First-principles data

1. Y2WMoSi2C (Cm), -2% uniaxial strain along [001]: SCAN electronic DOS in a window of about ±0.2 eV centered on the Fermi energy 0.244 states/eV per atom
2. Ag₃AsS₄ (Pmn2₁), +2% biaxial strain in the (100) plane, other dimensions held: HSE06 hybrid DFT average distance from each atom to its closest neighbor 2.341 Å, min. Ag–1NN distance 2.585 Å, distance from Ag to its farthest first-shell neighbor 2.647 Å
3. Br₆CaCr (R3̄): r2SCAN meta-GGA (remark: doubtful: two programs disagree under PBEsol) a-axis lattice constant 6.692 Å
4. SSe₇Sn₃Zr (Cm): HSE06 hybrid DFT (remark: doubtful: it includes the strain energy of another functional's geometry) ΔHf -0.65 eV per atom